Simulation summary

crystal  case  functional  remark  result
CuAu-I ordered In₀.₅Ga₀.₅As  Si(In)-V(Ga), In and Ga in alternate (001) planes (the real alloy is mostly random), charge -2, C1 symmetry, local vibrational mode: the 2nd highest of 3  r2SCAN  -  Δω_harm (²⁸Si→³⁰Si at defect Si) -9.3 1/cm
quartz-type GeO₂  Si(Ge)-Si(Ge), charge 0, C1 symmetry, local vibrational mode: the 12th highest of 16, in a phonon gap  r2SCAN  its lab check passed, but had no case like this  harmonic frequency shift Δω of the defect with a ³⁰Si–³⁰Si pair relative to ²⁸Si–²⁸Si -2.4 1/cm
bixbyite In₂O₃  Ge(In)-Si(In), charge +2, C1 symmetry, local vibrational mode: the 3rd highest of 5 found about its light atoms  r2SCAN  its lab check passed, but had no case like this  Δω_harm (²⁸Si→³⁰Si at defect Si) -11.0 1/cm; change in harmonic vibrational frequency on ¹⁸O labelling of one ¹⁶O lying 1.70 Å from the Si of the defect -8.2 1/cm